First-principles data

[r2SCAN] YCo2Zn5 (Immm, no. 71): C_abs/V of a small sphere in water (400–700 nm) = 17 μm²/μm³, C_abs/V of a small sphere in water (700–1350 nm) = 3.3 μm²/μm³
[r2SCAN] C40 niobium digermanide: C_abs/V of a small sphere in water (400–700 nm) = 7.6 μm²/μm³, C_abs/V of a small sphere in water (700–1350 nm) = 3.1 μm²/μm³
[r2SCAN] CuNbSe2 (P21/m): C_abs/V of a small sphere in water (400–700 nm) = 8.2 μm²/μm³, C_abs/V of a small sphere in water (700–1350 nm) = 4.4 μm²/μm³
[r2SCAN] CaLa3Zn2 (Pmc2_1, no. 26): C_abs/V of a small sphere in water (400–700 nm) = 20 μm²/μm³, C_abs/V of a small sphere in water (700–1350 nm) = 4.4 μm²/μm³
[r2SCAN] La5RhIn2 (Pbam, no. 55): C_abs/V of a small sphere in water (400–700 nm) = 20 μm²/μm³, C_abs/V of a small sphere in water (700–1350 nm) = 6.0 μm²/μm³
[r2SCAN] Hf3RuAl3Si2 (P-62m, no. 189): C_abs/V of a small sphere in water (400–700 nm) = 10 μm²/μm³, C_abs/V of a small sphere in water (700–1350 nm) = 4.6 μm²/μm³
[r2SCAN+rVV10] RuBi4 (P4/nbm, no. 125): C_abs/V of a small sphere in water (400–700 nm) = 9.0 μm²/μm³, C_abs/V of a small sphere in water (700–1350 nm) = 4.6 μm²/μm³
[r2SCAN] Ca3Pd2As4 (C2/m, no. 12): C_abs/V of a small sphere in water (400–700 nm) = 12 μm²/μm³, C_abs/V of a small sphere in water (700–1350 nm) = 6.4 μm²/μm³
[r2SCAN] Mg3Pd2Ga (Fd-3m, no. 227): C_abs/V of a small sphere in water (400–700 nm) = 17 μm²/μm³, C_abs/V of a small sphere in water (700–1350 nm) = 5.4 μm²/μm³
[r2SCAN] ScNi4Al (F-43m): C_abs/V of a small sphere in water (400–700 nm) = 18 μm²/μm³, C_abs/V of a small sphere in water (700–1350 nm) = 3.8 μm²/μm³
[r2SCAN] Pd8AgSi2 (Immm): C_abs/V of a small sphere in water (400–700 nm) = 19 μm²/μm³, C_abs/V of a small sphere in water (700–1350 nm) = 4.3 μm²/μm³
[r2SCAN] MgAg2Cd (Fm-3m): C_abs/V of a small sphere in water (400–700 nm) = 18 μm²/μm³, C_abs/V of a small sphere in water (700–1350 nm) = 0.93 μm²/μm³